First-principles data

PBEsol on r2SCAN geometries run on Ta4N5 (I4/m), Li migration by the interstitial mechanism (remark: not checked against measurements; the whole cell distorts, so it may depend on the cell's size; a lower path may be missing) finished: E_m along [001] = 5.77 eV, upper bound on the barrier to 3D long-range migration, E_m = 5.88 eV, formation energy of the highest transition state for Li migration, referenced to bulk Li = 4.51 eV
DFT-r2SCAN run on Ni2Al3 (P-3m1, no. 164), vacancy-mediated Y diffusion, substitutional on the Ni site, paired with V_Ni (remark: not checked against measurements; activation energies built on it missed their lab check) finished: migration energy in the (001) plane = 3.35 eV, upper bound on the barrier to 3D long-range migration, E_m = 3.60 eV, highest saddle-point energy for solute jumps, relative to the most stable solute–vacancy pair = 3.35 eV
DFT-r2SCAN run on diffusion of the pair of substitutional Ru and a vacancy on Al sites along the Σ3 (112)[1-10] symmetric tilt grain boundary in L12 Al3Sc (remark: not checked against measurements) finished: E_m along [1-10] = 1.61 eV, E_m along [11-1] = 1.85 eV, excess migration barrier over bulk for the easiest direction = -0.42 eV, migration barrier in the easiest direction minus the bulk's, plus the segregation energy = -1.05 eV
RPBE on r2SCAN geometries run on TiSi2 (Cmcm, no. 63), Ir diffusing interstitially, lattice constants a < c < b (remark: not checked against measurements) finished: migration energy in the (010) plane = 3.07 eV, upper bound on the barrier to 3D long-range migration, E_m = 4.09 eV, formation energy of the highest transition state for Ir migration, referenced to bulk Ir = 3.63 eV
PBEsol on r2SCAN geometries run on TaN (P-6m2), K migration by the vacancy mechanism, on Ta's site, paired with a vacancy of Ta (remark: not checked against measurements; a structure wasn't relaxed in its final electronic state; activation energies built on it missed their lab check) finished: migration energy in the (001) plane = 3.76 eV, upper bound on the barrier to 3D long-range migration, E_m = 4.14 eV, highest saddle-point energy for solute jumps, relative to the most stable solute–vacancy pair = 0.27 eV
PBEsol on r2SCAN geometries run on HfC (Fm-3m, no. 225), vacancy-mediated Ca diffusion, substitutional on the Hf site, paired with V_Hf (remark: not checked against measurements; an upper bound; a lower path may be missing; activation energies built on it missed their lab check) finished: migration barrier in all three dimensions = 5.12 eV, highest saddle-point energy for solute jumps, relative to the most stable solute–vacancy pair = 4.34 eV
optB86b-vdW on r2SCAN geometries run on MoP (P-6m2, no. 187), vacancy-mediated Sc diffusion, substitutional on the Mo site, paired with V_Mo (remark: not checked against measurements; a structure wasn't relaxed in its final electronic state; activation energies built on it missed their lab check) finished: migration energy in the (001) plane = 3.95 eV, upper bound on the barrier to 3D long-range migration, E_m = 5.42 eV, highest saddle-point energy for solute jumps, relative to the most stable solute–vacancy pair = 2.16 eV
DFT-r2SCAN run on RhAl (Pm-3m, no. 221), vacancy-mediated Mo diffusion, substitutional on the Rh site, paired with V_Rh (remark: not checked against measurements; activation energies built on it missed their lab check) finished: migration barrier in all three dimensions = 3.51 eV, highest saddle-point energy for solute jumps, relative to the most stable solute–vacancy pair = 3.51 eV
RPBE on r2SCAN geometries run on V2N (P-31m, no. 162), vacancy-mediated Mg diffusion, on the V sublattice, in a pair with one V vacancy (remark: not checked against measurements; activation energies built on it missed their lab check) finished: migration energy in the (001) plane = 2.62 eV, upper bound on the barrier to 3D long-range migration, E_m = 2.66 eV, highest saddle-point energy for solute jumps, relative to the most stable solute–vacancy pair = 1.34 eV
DFT-r2SCAN run on NbN (P-6m2), Ag migration by the vacancy mechanism, on N's site, paired with a vacancy of N (remark: not checked against measurements; an upper bound; activation energies built on it missed their lab check) finished: migration energy in the (001) plane = 3.14 eV, upper bound on the barrier to 3D long-range migration, E_m = 4.39 eV, highest saddle-point energy for solute jumps, relative to the most stable solute–vacancy pair = 1.06 eV
RPBE run on migration of the complex of substitutional Mg and a vacancy on Al sites along the Σ3 (111) symmetric tilt grain boundary about [1-10] in CsCl-structured IrAl (remark: not checked against measurements) finished: E_m along [1-10] = 1.40 eV, E_m along [11-2] = 1.40 eV, excess migration barrier over bulk for the easiest direction = -1.16 eV, migration barrier in the easiest direction minus the bulk's, plus the segregation energy = 0.24 eV
RPBE on r2SCAN geometries run on Ag (Fm-3m, no. 225), vacancy-mediated Ir diffusion, substitutional on the Ag site, paired with V_Ag (remark: not checked against measurements) finished: migration barrier in all three dimensions = 1.40 eV, highest saddle-point energy for solute jumps, relative to the most stable solute–vacancy pair = 1.40 eV, solute–vacancy binding enthalpy at 0 K (positive when the pair is bound) = 0.02 eV
DFT-r2SCAN run on Pd2Si (P-62m, no. 189), Be diffusing interstitially (remark: not checked against measurements) finished: migration barrier in all three dimensions = 1.67 eV, formation energy of the highest transition state for Be migration, referenced to bulk Be = 1.55 eV
DFT-r2SCAN run on diffusion of the pair of substitutional S and a vacancy on Si sites along the coincidence interface of tetragonal WSi2(110) with Ti-terminated TiN(111), surface cell ratio 4:9, misorientation 0.2°, ε1 = 1.2% and ε2 = 0.4% in TiN (remark: this method missed its lab check; an idealized interface) finished: E_m along [-111] = 3.54 eV, E_m in the plane, perpendicular to [-111] = 3.54 eV, excess migration barrier over bulk for the easiest direction = 2.26 eV, migration barrier in the easiest direction minus the bulk's, plus the segregation energy = 0.24 eV
DFT-PBEsol run on diffusion of the pair of substitutional Ag and a vacancy on Si sites along the (211) twin boundary in C11b MoSi2 (remark: not checked against measurements) finished: E_m along [1-20] = 2.30 eV, E_m along [21-5] = 2.30 eV, excess migration barrier over bulk for the easiest direction = 1.50 eV
RPBE on r2SCAN geometries run on ZrN (Fm-3m, no. 225), Rh diffusing interstitially (remark: not checked against measurements) finished: migration barrier in all three dimensions = 0.48 eV, formation energy of the highest transition state for Rh migration, referenced to bulk Rh = 7.97 eV, energy of the true interstitial relative to the lowest-energy configuration, in which it occupies a host site = 0.30 eV, migration barrier for purely interstitial diffusion, without occupying a host lattice site = 0.18 eV